DFT results

| Formula | Space group | Case | experimental value | Functional | Remark | Result |
|---|---|---|---|---|---|---|
| ZrSn2GeSi2N8 | Pm | -1.5% uniaxial strain along [001] | - | PBE | - | volume 14 Å³ per atom |
| molybdenum ditelluride | - | freestanding sheet | - | PBE | - | theoretical band gap 1.2 eV |
| magnesium cadmium indium selenide MgCdIn<sub>4</sub>Se<sub>8</sub> | F-43m | - | - | PBE | - | volume 27 Å³ per atom |
| lanthanum lutetium oxide | P2<sub>1</sub>/m | (001)-plane biaxial strain: +2% | - | MACE-MPA-0 (machine-learned potential) | - | volume 15 Å³ per atom |
| Ge1 Pd3 Pt1 Si3 | Pm | - | - | r2SCAN+rVV10 | - | density of states within about 0.2 eV of the Fermi level 0.264 states/eV per atom |
| delafossite copper tantalum nitride | R-3m | (0001)-plane biaxial strain: +1.2% | - | PBEsol | - | energy relative to the unstrained cell 3.697 meV/atom; mean in-plane stress, positive in tension 4.586 GPa |
| hafnium zirconium titanium oxide HfZrTi<sub>2</sub>O<sub>8</sub> | Cm | uniaxial strain ∥ [010]: -1% | - | PBEsol | - | theoretical smallest direct gap 3.435 eV |
| WPt3 | I4/mmm | - | - | PBE | - | volume 15 Å³ per atom |
| MnS | I-4m2 | - | MnS (α, Fm-3m): ordered moment 5 μB (for Mn, 4.2 K) | HSE06 | - | largest spin moment on one atom 4.375 μB |
| InGa5Al2P8 | Cm | - | - | PET-OMat-S+D3(BJ) (machine-learned potential) | without LO-TO splitting | highest zone-center phonon 458 cm⁻¹ |
| Ba1 Cl1 F1 | P4/nmm | - | - | PBEsol | without LO-TO splitting | highest zone-center phonon 283 cm⁻¹ |
| SnZnS2 | P-6m2 | at 0.5 GPa | - | rev-vdW-DF2 | - | volume 27 Å³ per atom |